First-principles data

formula & symmetry & theory & result \\
\hline
Ag5Mg3F12 & P-62m & r²SCAN & mean atoms-in-molecules (AIM) basin volume for Ag 16.7 Å^3; mean atoms-in-molecules (AIM) basin volume for Mg 4.5 Å^3; mean atoms-in-molecules (AIM) basin volume for F 13.0 Å^3 \\
Rb4AuCl3 & Cmmm & r2SCAN+rVV10 & mean atoms-in-molecules (AIM) basin volume for Rb 28.9 Å^3; mean atoms-in-molecules (AIM) basin volume for Au 49.9 Å^3; mean atoms-in-molecules (AIM) basin volume for Cl 40.5 Å^3 \\
Sr2Pd2Ga & C2/c & r²SCAN & mean atoms-in-molecules (AIM) basin volume for Sr 20.1 Å^3; mean atoms-in-molecules (AIM) basin volume for Pd 27.6 Å^3; mean atoms-in-molecules (AIM) basin volume for Ga 24.6 Å^3 \\
BaNd2In2O7 & P42/mnm & r²SCAN & mean atoms-in-molecules (AIM) basin volume for Ba 23.5 Å^3; mean atoms-in-molecules (AIM) basin volume for Nd 17.0 Å^3; mean atoms-in-molecules (AIM) basin volume for In 11.2 Å^3; mean atoms-in-molecules (AIM) basin volume for O 14.2 Å^3 \\
La$_2$YGa$_4$ & Immm, No. 71 & r²SCAN & mean atoms-in-molecules (AIM) basin volume for La 26.9 Å^3; mean atoms-in-molecules (AIM) basin volume for Y 18.1 Å^3; mean atoms-in-molecules (AIM) basin volume for Ga 25.9 Å^3 \\
monoclinic C3H10CdNO7P & Cc & r2SCAN+rVV10 & mean atoms-in-molecules (AIM) basin volume for N 10.1 Å^3; mean atoms-in-molecules (AIM) basin volume for H 3.4 Å^3; mean atoms-in-molecules (AIM) basin volume for Cd 14.9 Å^3; mean atoms-in-molecules (AIM) basin volume for C 7.6 Å^3; mean atoms-in-molecules (AIM) basin volume for P 3.3 Å^3; mean atoms-in-molecules (AIM) basin volume for O 16.2 Å^3 \\
Li3Mg2PdO6 & C2/m & r²SCAN & mean atoms-in-molecules (AIM) basin volume for Li 3.0 Å^3; mean atoms-in-molecules (AIM) basin volume for Mg 4.4 Å^3; mean atoms-in-molecules (AIM) basin volume for Pd 10.3 Å^3; mean atoms-in-molecules (AIM) basin volume for O 13.5 Å^3 \\
Sr$_2$Pt$_3$ & Cmce, No. 64 & r²SCAN & mean atoms-in-molecules (AIM) basin volume for Sr 18.5 Å^3; mean atoms-in-molecules (AIM) basin volume for Pt 26.3 Å^3 \\